{"compound": "Co2HfSi2", "space_group": "I4/mmm, tetragonal", "system": "substitutional Pt on the Co site, 1 in 10", "method": "vdW-DF2", "ΔE_sub [eV]": 0.23}
{"compound": "BiGaO3", "space_group": "R-3", "system": "N substituting for O, 1 in 24", "method": "PBEsol", "remark": "doubtful: it relaxed to a cell whose proportions differ from the given one's by over 8%", "ΔE_sub [eV]": 4.70}
{"compound": "AgHfTa", "space_group": "P4/nmm, tetragonal", "system": "substitutional Zr on the Ta site, 1 in 8", "method": "TM", "remark": "doubtful: it includes the strain energy of another functional's geometry", "ΔE_sub [eV]": 0.31}
{"compound": "CuLa3S7Si", "space_group": "P63, hexagonal", "system": "substitutional Se on the S site (site 3 of 3), 1 in 28", "method": "optB88-vdW", "remark": "doubtful: it includes the strain energy of another functional's geometry", "ΔE_sub [eV]": 0.82}
{"compound": "HfPdSi", "space_group": "Pnma, orthorhombic", "system": "substitutional In on the Si site, 1 in 8", "method": "LDA+SOC", "ΔE_sub [eV]": 2.27}
{"compound": "C54-Si2Ti", "system": "substitutional In on the Ti site, 1 in 12", "method": "r²SCAN", "ΔE_sub [eV]": 4.53}
{"compound": "CuF3", "space_group": "R-3c", "system": "Au substituting for Cu, 1 in 8", "method": "vdW-DF2", "ΔE_sub [eV]": 1.29}
{"compound": "cubic Nb3Sn", "system": "substitutional Be on the Sn site, 1 in 8", "method": "r²SCAN", "ΔE_sub [eV]": 1.59}
{"compound": "S4Se4Sn3Ta", "space_group": "P2/m, monoclinic", "system": "substitutional Te on the S site (next to 2 Sn and 1 Ta), 1 in 8", "method": "optB88-vdW", "ΔE_sub [eV]": 0.99}
{"compound": "Co2InY", "space_group": "Pmma, orthorhombic", "system": "substitutional Ag on the In site, 1 in 8", "method": "r²SCAN", "ΔE_sub [eV]": 0.26}
{"compound": "NbO8Ti3", "space_group": "Cm, monoclinic", "system": "substitutional P on the O site (site 3 of 8), 1 in 24", "method": "PBEsol", "ΔE_sub [eV]": 6.25}
{"compound": "ilmenite-type MgO3Si", "system": "substitutional Cd on the Si site, 1 in 8", "method": "HSE06", "ΔE_sub [eV]": 10.56}
{"compound": "Al12W", "space_group": "Im-3, cubic", "system": "substitutional Hg on the Al site, 1 in 24", "method": "r2SCAN+SOC", "ΔE_sub [eV]": 0.73}
{"compound": "β-PbO2", "space_group": "P42/mnm", "system": "Pt substituting for Pb, 1 in 8", "method": "MACE-MPA-0 (machine-learned potential)", "ΔE_sub [eV]": 1.19}
{"compound": "Nb3Ni5Sb5", "space_group": "P1, triclinic", "system": "substitutional Mo on the Nb site (site 1 of 2), 1 in 6", "method": "LDA", "remark": "doubtful: it includes the strain energy of another functional's geometry", "ΔE_sub [eV]": 1.52}
{"compound": "CaINSr", "space_group": "P-6m2, hexagonal", "system": "substitutional Br on the I site (next to 6 Ca), 1 in 8", "method": "PBEsol", "ΔE_sub [eV]": -0.65}